Computed values

Within r2SCAN's bands fitted to HSE06's (with spin-orbit coupling), ZnGa2SiN4 (I-4) (temperature: 300, bands: hse06, doping: 19) is found to have a bandgap of the input band structure (HSE06 with spin-orbit coupling, negative if the bands overlap) of 3.72 eV.